Calculations on an O atom (bonded to 3 In; 3.24 Å from the defect) at an O vacancy holding two H (charge +2; as one H on metal and a hydroxyl; the missing O was bonded to 2 In and 1 Ga; nearest metals In at 2.0 Å, In at 2.1 Å, Ga at 2.8 Å, Ga at 3.0 Å and Ga at 3.4 Å) in amorphous In-Ga-Zn oxide (In:Ga:Zn = 3:2:1) with HSE06 on r²SCAN geometries (remark: such values missed their lab check; a learned potential made the glass) yield a quadrupole coupling C_Q of ¹⁷O of 4.23 MHz.